GdMnCu₄ [F-43m], (311) surface plane
functional: r²SCAN
surface energy: 1.44 J/m2

P₄O₆Se [P2₁/c], (010) surface plane
functional: r²SCAN+rVV10
surface energy: 0.15 J/m2

BaRhSiH [P4/nmm], (001) surface plane
functional: r²SCAN
surface energy: 0.63 J/m2

W5B2C4 [P63/mmc], (11-20) surface
functional: r²SCAN
surface energy: 3.95 J/m2

KAgTa2Si4O14 [P21], (001) surface
functional: r²SCAN
surface energy: 0.56 J/m2

LiErHg2 [Fm-3m], (110) surface
functional: r²SCAN
surface energy: 0.92 J/m2

Tc2Os3C [P-6m2], (10-10) surface
functional: r²SCAN
surface energy: 3.49 J/m2

YTh2Sn2S3 [I4/mmm], (001) surface
functional: r²SCAN+rVV10
surface energy: 0.86 J/m2

Ca₅YPbCBiO [Pmmm], (120) surface plane
functional: r²SCAN
surface energy: 0.93 J/m2

(C2H6)(CH4)(HCl)2(PCl2F) [P1], (011) surface
functional: r²SCAN+rVV10
surface energy: 0.07 J/m2

InSn2Cl5 [I4/mcm], (310) surface
functional: r²SCAN+rVV10
surface energy: 0.26 J/m2

RuSb₂S [P2₁/c], (010) surface plane
functional: r²SCAN
surface energy: 0.61 J/m2